According to PBEsol+DMFT, Sc2NiAg (space group P4/mmm) has a largest lasting magnetic moment of any d shell in the paramagnetic regime of 0.067 Bohr magnetons, a max. d-shell μ<sub>inst</sub> of 1.028 Bohr magnetons and an effective mass enhancement of 1.091.

At the HSE06 level, ordered Ba<sub>0.5</sub>Sr<sub>0.5</sub>LaPt<sub>4</sub> (space group Immm, no. 71) shows a density of states within about 0.4 eV of the Fermi energy of 0.535 states/eV per atom.

At the r2SCAN+D3(BJ) level, TiGeSi<sub>2</sub>O<sub>8</sub> (space group Immm, no. 71) (+0.8% equibiaxial strain in (001)) shows a lowest optical phonon frequency at Γ (imaginary shown as negative) of 130.3 cm-1, a mean clamped-ion dielectric constant of 4.395 and an orientationally averaged refractive index in the long-wavelength limit of 2.096.

According to PBEsol, the potassium palladium platinum sulfide K<sub>4</sub>PdPtS<sub>4</sub> (space group Cm, no. 8) has a formation enthalpy of -0.95 eV per atom.